DFT results

At the optB88-vdW//rev-vdW-DF2 level, the H-transfer step from adsorbed CH3O to the Pt(111) surface, CH3O* → HCHO* + H* (remark: not checked against measurements) shows a reaction energy (each species adsorbed separately) of -0.30 eV.

According to RPBE//PBE0-D3(BJ), the gas-phase reaction BHI2 → BI + HI (remark: the same calculation in ωB97M-V missed its lab check on main-group barriers) has an activation enthalpy at 298 K (one step) of 318.4 kJ/mol.

According to r2SCAN + Landauer transport, the Ag-doped Σ3 (111)[1-10] coherent twin grain boundary of fcc Cu (substitutional solute on the Cu site, 6.02 atoms nm⁻²) (remark: this method missed its lab check on pure metals' clean boundaries; the solute hardly binds there; the solute's site lies off the boundary plane; may not be converged) has a specific resistance added to the clean boundary's of 0.0589 fΩ m², a specific resistance of 0.0840 fΩ m², a mean electron reflection probability of 8.57 % and a Landauer conductance per area of 1.020 ×10¹⁵ S/m².

At the rev-vdW-DF2 level, MoCl5/Si-terminated Mo3Si(110) with an I precoverage of 5.2 nm⁻² (A = 1.35 nm²) (remark: an adsorbed state may be short-lived) shows a net Bader charge on the adsorbate of -0.89 e, a work function change on adsorption of 0.80 eV and a highest harmonic wavenumber of the adsorbate of 363 cm-1.

According to HSE06, F at an interstitial site in amorphous In-Ga-Zn oxide (In:Ga:Zn = 2:1:3 at. ratio) (fluoride when the charge is -1, F bridging Zn, Zn and In at 1.95, 1.96 and 2.60 Å respectively, Fermi level at the CB minimum, μ_F taken from ½F2) (remark: a learned potential made the glass; not checked against measurements; one site in one model) has a formation energy (charge -1) of -2.87 eV.

According to DD-RSH-CAM, interstitial N in ceria (CeO2) (space group Fm-3m) (remark: a lower state may be missing; r2SCAN misplaces the host's 4f levels; this method missed its lab check) has a transition level above valence band (+3/+2) of 1.68 eV, a transition level below conduction band (+3/+2) of 3.45 eV, a transition level above valence band (+2/+1) of 2.42 eV, a transition level below conduction band (+2/+1) of 2.72 eV, a transition level above valence band (+1/-1) of 2.92 eV and a transition level below conduction band (+1/-1) of 2.22 eV.

According to r2SCAN+rVV10//PBE0-D3(BJ), the gas-phase reaction CH2CHCHCCH2 → CH2CHCCCH2 + H (remark: not checked against measurements) has a reaction enthalpy at 298 K of 333.6 kJ/mol.

At the rev-vdW-DF2 level, CH3N(CH2)CH2CH2N(CH3)CH3(ads) on NiAl(110) with Al/Ni termination shows a shortest bond from adsorbate C to surface Ni of 2.01 Å, a shortest bond from adsorbate N to surface Al of 2.12 Å, a longest C-N bond length within the adsorbate of 1.52 Å and a C-C bond length within the adsorbate of 1.53 Å.

According to r2SCAN+rVV10, the reaction [CO2]H* + RuO4 → [CO2]ORuO2(OH)* at a full inhibitor layer of HCOOH (bound by HCOOH + OH* → CHO2* + H2O; 1.4 per nm²), less one molecule per cell, on methylated amorphous SiO2 (a model of SiOCH), with 2.8 Si-CH3 and 1.4 OH per nm² (1.45 nm² cell) (remark: one patch of a glass that a learned potential made; the slab may have a lower form) has a reacting H-O distance at the transition state of 1.25 Å, a reacting C-O distance at the transition state of 2.12 Å and a reacting C-H distance at the transition state of 1.31 Å.

At the B2GP-PLYP-D3(BJ)//ωB97X-D3(BJ) level, the gas-phase dissociation Hf(NH2)2(NMe2)2 → Hf(NH2)2(NMe2) + NMe2 (remark: not checked against measurements) shows a bond dissociation energy at 0 K of 4.14 eV.

According to r2SCAN-D4//PBE0-D3(BJ), the gas-phase reaction MoOBr2 → MoBr2 + O (remark: not checked against measurements) has a reaction enthalpy at 298 K of 657.0 kJ/mol.

At the RPBE//r2SCAN+rVV10 level, the reaction Mo(cht)(CO)3 → Mo(cht)(CO)2* + CO* (Mo(cht)(CO)3 = tricarbonyl(cycloheptatriene)molybdenum) on bare Mo(110) (1.12 nm² cell) (remark: r2SCAN+rVV10 missed its lab check on barriers; a higher saddle may lie on the way) shows a transition-state energy (relative to the separated reactants) of -2.03 eV.